Simulation summary

[RPBE//r2SCAN+rVV10] otherwise H-covered Si(001)-2×1 with rebonded SB steps, reaction NH3(g) → NH2* + H* (dissociative adsorption) at two neighbouring rebonded atoms at a step's foot (bare Si and bare Si), 4.73 nm² cell (remark: not checked against measurements): E_ads of the unreacted molecule (negative = bound) = -1.01 eV, energy of the product relative to the separated reactants = -2.12 eV
[ωB97M-V//r2SCAN+rVV10] fluorinated β-Ga2O3(010), with 11.6 F per nm², ligand transfer F* + SiCl4 → Cl* + SiFCl3, which hands Cl to a top Ga atom (originally bonded to 3 F and 2 O), 1.37 nm² cell (remark: not checked against measurements; the surface is metastable, as it has a lower form): adsorption energy E_ads prior to reaction, with negative values for exothermic adsorption = -0.73 eV, energy of reaction from the isolated reactants to the adsorbed products, without desorption = -0.87 eV
[ωB97M-V//r2SCAN+rVV10] Si0.5Ge0.5(001)-(2×1) with H background coverage around the reaction site, reaction Si2H6(g) → SiH3* + SiH3* (dissociative adsorption) at the two atoms of one dimer (bare Si and bare Si), surface cell area 2.46 nm² (remark: not checked against measurements; one random arrangement of the alloy): E_ads of the unreacted molecule (negative = bound) = -0.58 eV, energy of the product relative to the separated reactants = -2.77 eV
[RPBE//r2SCAN+rVV10] H-terminated Ge(100)-(2×1) with one H per dimer atom, reaction Ge-H* + SiH3(NiPr2) → Ge-SiH3* + HNiPr2 (ligand exchange on a hydrogen-ended surface), surface cell area 1.28 nm² (remark: not checked against measurements): E_ads of the unreacted molecule (negative = bound) = 0.33 eV, ΔE_rxn from the separated reactants to the separated products = -0.25 eV, energy of reaction from isolated reactants to adsorbed products, before any product desorbs = 0.32 eV, E_des (product) = -0.57 eV